Simulation summary

With r2SCAN+rVV10, we obtain for wurtzite Al$_{0.67}$Sc$_{0.33}$N with 16.7% Y on the cation sublattice ((0001) film, ε$_{xx}$ = ε$_{yy}$ = -3%, single SQS cell (Al$_{24}$Sc$_{16}$Y$_8$N$_{48}$), single ferroelectric domain) (remark: not checked against measurements) a stiffness coefficient C11 of 262 GPa, a stiffness coefficient C12 of 156 GPa, a stiffness coefficient C13 of 134 GPa, a stiffness coefficient C33 of 217 GPa and a stiffness coefficient C44 of 69 GPa.

Calculations on polar orthorhombic (Pca21) Hf$_{0.5}$Zr$_{0.5}$O$_2$ with Sc on 6.25% of the cation sites and compensating vacancies on 1.56% of the O sites ((001) film with ε$_{xx}$ = ε$_{yy}$ = -2% in the film plane, one quasirandom Hf$_{15}$Zr$_{15}$Sc$_2$O$_{63}$ supercell, monodomain, index 1 for the long axis, index 3 for the polarization direction relative to fluorite) with r2SCAN+rVV10 (remark: not checked against measurements) yield a stiffness coefficient C11 of 443 GPa, a stiffness coefficient C22 of 404 GPa, a stiffness coefficient C33 of 425 GPa, a stiffness coefficient C23 of 152 GPa, a stiffness coefficient C13 of 141 GPa and a stiffness coefficient C12 of 201 GPa.

Calculations on polar orthorhombic (Pca21) Hf$_{0.5}$Zr$_{0.5}$O$_2$ with Ga on 12.5% of the cation sites and compensating vacancies on 3.12% of the O sites ((111) film with ε$_{xx}$ = ε$_{yy}$ = 0% in the film plane, one quasirandom Hf$_{14}$Zr$_{14}$Ga$_4$O$_{62}$ supercell, monodomain, index 1 for the long axis, index 3 for the polarization direction relative to fluorite) with LDA (remark: not checked against measurements) yield a stiffness coefficient C11 of 340 GPa, a stiffness coefficient C22 of 364 GPa, a stiffness coefficient C33 of 373 GPa, a stiffness coefficient C23 of 129 GPa, a stiffness coefficient C13 of 107 GPa and a stiffness coefficient C12 of 139 GPa.

With PBEsol, we obtain for polar orthorhombic (Pca21) Hf0.5Zr0.5O2 ((001) film at -3% biaxial strain, one quasi-random Hf16Zr16O64 cell, single domain, axis 1 the long one and 3 along the polarization as counted from fluorite) (remark: not checked against measurements) a stiffness coefficient C11 of 475 GPa, a stiffness coefficient C22 of 393 GPa, a stiffness coefficient C33 of 423 GPa, a stiffness coefficient C23 of 162 GPa, a stiffness coefficient C13 of 153 GPa and a stiffness coefficient C12 of 221 GPa.

Calculations on wurtzite AlN with 4.17% B on the cation sublattice ((0001) film, ε$_{xx}$ = ε$_{yy}$ = -1%, single SQS cell (Al$_{46}$B$_2$N$_{48}$), single ferroelectric domain) with r2SCAN (remark: not checked against measurements) yield a stiffness coefficient C11 of 435 GPa, a stiffness coefficient C12 of 155 GPa, a stiffness coefficient C13 of 109 GPa, a stiffness coefficient C33 of 420 GPa and a stiffness coefficient C44 of 122 GPa.

With r2SCAN, we obtain for Pca2₁ HfO$_2$ with 6.25% Al on cation sites and 3.12% F on anion sites (cell and ions relaxed to zero stress, single Hf$_{30}$Al$_2$O$_{62}$F$_2$ SQS cell, single-domain state, 1 along the long axis, 3 along P measured from the fluorite phase) (remark: not checked against measurements) a stiffness coefficient C11 of 322 GPa, a stiffness coefficient C22 of 396 GPa, a stiffness coefficient C33 of 402 GPa, a stiffness coefficient C23 of 132 GPa, a stiffness coefficient C13 of 90 GPa and a stiffness coefficient C12 of 121 GPa.

With r2SCAN, we obtain for Na and Ga co-doped wurtzite ZnO (4.17% and 4.17% of cation sites, respectively) (no applied stress, one SQS realization with cell contents Zn$_{44}$Na$_2$Ga$_2$O$_{48}$, uniformly poled (one domain)) (remark: not checked against measurements) a stiffness coefficient C11 of 202 GPa, a stiffness coefficient C12 of 123 GPa, a stiffness coefficient C13 of 108 GPa, a stiffness coefficient C33 of 209 GPa and a stiffness coefficient C44 of 38 GPa.

With LDA, we obtain for the polar Pca2₁ phase of Hf$_{0.5}$Zr$_{0.5}$O$_2$ with 12.5 cat.% Lu and 12.5 cat.% Ta (cell and ions relaxed to zero stress, single Hf$_{12}$Zr$_{12}$Lu$_4$Ta$_4$O$_{64}$ SQS cell, single-domain state, 1 along the long axis, 3 along P measured from the fluorite phase) (remark: not checked against measurements) a stiffness coefficient C11 of 400 GPa, a stiffness coefficient C22 of 395 GPa, a stiffness coefficient C33 of 373 GPa, a stiffness coefficient C23 of 134 GPa, a stiffness coefficient C13 of 127 GPa and a stiffness coefficient C12 of 163 GPa.

With r2SCAN+rVV10, we obtain for wurtzite GaN with 33.3% In on the cation sublattice ((0001) film, ε$_{xx}$ = ε$_{yy}$ = -3%, single SQS cell (Ga$_{32}$In$_{16}$N$_{48}$), single ferroelectric domain) (remark: not checked against measurements) a stiffness coefficient C11 of 341 GPa, a stiffness coefficient C12 of 165 GPa, a stiffness coefficient C13 of 114 GPa, a stiffness coefficient C33 of 390 GPa and a stiffness coefficient C44 of 69 GPa.

With PBEsol, we obtain for Pca2_1 ZrO$_2$:(La,Ce) with 6.25% La and 3.12% Ce on the cation sublattice and 1.56% charge-compensating V_O on the O sublattice (cell and ions relaxed to zero stress, single Zr$_{29}$La$_2$CeO$_{63}$ SQS cell, single-domain state, 1 along the long axis, 3 along P measured from the fluorite phase) (remark: not checked against measurements) a stiffness coefficient C11 of 326 GPa, a stiffness coefficient C22 of 346 GPa, a stiffness coefficient C33 of 350 GPa, a stiffness coefficient C23 of 124 GPa, a stiffness coefficient C13 of 113 GPa and a stiffness coefficient C12 of 133 GPa.

With r2SCAN+rVV10, we obtain for wurtzite-structure AlN with 6.25% cation-site occupancy by silicon and 2.08% charge-compensating metal-site vacancies ((0001) film, ε$_{xx}$ = ε$_{yy}$ = +1%, single SQS cell (Al$_{44}$Si$_3$N$_{48}$), single ferroelectric domain) (remark: not checked against measurements) a stiffness coefficient C11 of 378 GPa, a stiffness coefficient C12 of 121 GPa, a stiffness coefficient C13 of 103 GPa, a stiffness coefficient C33 of 345 GPa and a stiffness coefficient C44 of 122 GPa.

Calculations on Mg and Hf co-doped wurtzite AlN (16.7% and 16.7% of cation sites, respectively) ((0001) film, ε$_{xx}$ = ε$_{yy}$ = -3%, single SQS cell (Al$_{32}$Mg$_8$Hf$_8$N$_{48}$), single ferroelectric domain) with r2SCAN (remark: not checked against measurements) yield a stiffness coefficient C11 of 344 GPa, a stiffness coefficient C12 of 162 GPa, a stiffness coefficient C13 of 122 GPa, a stiffness coefficient C33 of 312 GPa and a stiffness coefficient C44 of 81 GPa.